monoclinic Ba1 O6 Sn3 Sr2 [C2], -2.4% biaxial strain in the (001) plane by r2SCAN -> cell length a 9.669 Å, lattice constant b 5.713 Å, unit cell dimension c 7.428 Å, calculated density 6.192 g/cm3, average distance from each atom to its closest neighbor 2.188 Å, shortest O–neighbor distance in the first coordination shell 2.037 Å
rhombohedral ordered In0.4Al0.6N [R3m], +2% biaxial strain in the (0001) plane by PBEsol -> cell length a 3.323 Å, unit cell dimension c 40.07 Å, calculated density 4.949 g/cm3, average distance from each atom to its closest neighbor 1.943 Å, shortest Al–neighbor distance in the first coordination shell 1.864 Å, largest Al–ligand distance in the first coordination shell 2.002 Å
PbSn4SeTe4 [I4/mmm], +1% biaxial strain in the (001) plane by PBEsol -> cell length a 4.463 Å, unit cell dimension c 31.25 Å, calculated density 6.783 g/cm3, average distance from each atom to its closest neighbor 3.092 Å, shortest Se–neighbor distance in the first coordination shell 2.990 Å, largest Se–ligand distance in the first coordination shell 3.156 Å
tetragonal O6 Pb2 Ti1 Zr1 [P4/mmm], at 6 GPa by PBE -> cell length a 4.053 Å, unit cell dimension c 8.024 Å, calculated density 8.181 g/cm3, average distance from each atom to its closest neighbor 2.141 Å, shortest Pb–neighbor distance in the first coordination shell 2.778 Å, largest Pb–ligand distance in the first coordination shell 2.927 Å